First-principles data

Cr3W3B8 in P-1 by DFT-PBEsol => net magnetic moment μ 0.05 μB per atom
MnAl4 in No. 87, (110) slab, 8.8-Å-thick slab by DFT-PBEsol => net magnetic moment μ 0.41 μB per atom
Rh3NiGa2 in No. 164 by DFT-PBEsol => net magnetic moment μ 0.15 μB per atom
NiBiO4 in No. 109, (110) slab, 4.7-Å-thick slab by HISS => net magnetic moment μ 0.17 μB per atom
CoCu3 in No. 12, (010) slab, 3.7-Å-thick slab by hybrid DFT (HSE06) => net magnetic moment μ 0.52 μB per atom
SrFeO2Cl in No. 12, (010) slab, 7.8-Å-thick slab by HSE12s (remark: not the ground state) => net magnetic moment μ 1.00 μB per atom
Ir3Rh, thin (111)-oriented layer, approximately 9 Å thick, with Co on the outermost Rh sites by hybrid DFT (HSE06) (remark: doubtful) => net magnetic moment μ 0.34 μB per atom
Co5Ga4Ge in P4/mmm by DFT-PBEsol => net magnetic moment μ 0.16 μB per atom
HfCoNiIn in No. 216, (110) slab, 6.6-Å-thick slab by DFT (r2SCAN) => net magnetic moment μ 0.26 μB per atom
SrNi2F6 in No. 162 by hybrid DFT (HSE06) => net magnetic moment μ 0.44 μB per atom
MnAu8Cu2, (110) film, about 8 Å thick (on the ordered crystal's own axes), with Ag for the outermost Au by hybrid DFT (HSE06) => net magnetic moment μ 0.43 μB per atom
PdNi in C2/m by DFT-PBEsol => net magnetic moment μ 0.52 μB per atom